Formula, Space group, Method, Result, measured
ordered W0.25Mo1.75N3, No. 1, r2SCAN meta-GGA, calculated density 8.50 g/cm^3; E_coh per atom 5.75 eV per atom; DOS(E_F) 0.04 per eV per atom, -
zinc(II) hydroxide (Zn(OH)2), No. 36, r2SCAN+rVV10, calculated density 4.08 g/cm^3; E_hull (compound itself excluded from the hull) 18 meV atom⁻¹; E_coh per atom 3.70 eV per atom, "Zn(OH)2 (orthorhombic, P212121): density = 3.053 g/cm³ (298 K)"
Ba2(O2)Cl2, No. 12, vdW-DF-cx, calculated density 4.30 g/cm^3; E_hull (compound itself excluded from the hull) 117 meV atom⁻¹, -
Ni2GaSn2, No. 164, r2SCAN meta-GGA, calculated density 8.41 g/cm^3; E_hull (compound itself excluded from the hull) 150 meV atom⁻¹; E_coh per atom 3.84 eV per atom; DOS(E_F) 0.53 per eV per atom, -
LaB2N3, No. 20, r2SCAN+rVV10, calculated density 4.99 g/cm^3; E_coh per atom 6.73 eV per atom, -
Sr2ScSn2, No. 127, r2SCAN meta-GGA, calculated density 4.70 g/cm^3; E_hull (compound itself excluded from the hull) 105 meV atom⁻¹; E_coh per atom 3.49 eV per atom, -
rhombohedral lanthanum oxyfluoride, -, r2SCAN+rVV10, calculated density 5.88 g/cm^3; E_coh per atom 6.74 eV per atom, LaOF (phase not stated): density = 6.02 g/cm³
RhAuZn2, No. 123, r2SCAN meta-GGA, calculated density 12.49 g/cm^3; E_hull (compound itself excluded from the hull) -21 meV atom⁻¹; E_coh per atom 3.36 eV per atom; DOS(E_F) 0.17 per eV per atom, -
CsCu2Cl3, No. 63, r2SCAN+rVV10, calculated density 4.15 g/cm^3; E_hull (compound itself excluded from the hull) 31 meV atom⁻¹; E_coh per atom 3.37 eV per atom, -
PrNiGe, No. 129, r2SCAN meta-GGA, calculated density 7.43 g/cm^3; E_hull (compound itself excluded from the hull) 43 meV atom⁻¹; DOS(E_F) 0.81 per eV per atom, -
NaVN2, I-42d, DFT (PBEsol), calculated density 3.15 g/cm^3, -
Na7O2Cl3, I4/mmm, r2SCAN meta-GGA, calculated density 2.20 g/cm^3; E_hull (compound itself excluded from the hull) 19 meV atom⁻¹; E_coh per atom 3.14 eV per atom, -
Ta3BS, Cmcm, r2SCAN+rVV10, calculated density 13.32 g/cm^3; E_hull (compound itself excluded from the hull) 79 meV atom⁻¹; E_coh per atom 7.62 eV per atom; DOS(E_F) 0.35 per eV per atom, -
ReAl, P4/nmm, DFT (PBE), calculated density 12.31 g/cm^3; E_hull (compound itself excluded from the hull) -19 meV atom⁻¹; E_coh per atom 5.93 eV per atom; DOS(E_F) 0.17 per eV per atom, -
Gd3Y2Pt2Sb, No. 121, r2SCAN meta-GGA, calculated density 9.24 g/cm^3; E_hull (compound itself excluded from the hull) 17 meV atom⁻¹; E_coh per atom 5.33 eV per atom; DOS(E_F) 0.84 per eV per atom, -
DyIrGe2, No. 71, r2SCAN meta-GGA, calculated density 11.01 g/cm^3; E_hull (compound itself excluded from the hull) -29 meV atom⁻¹; DOS(E_F) 0.29 per eV per atom, -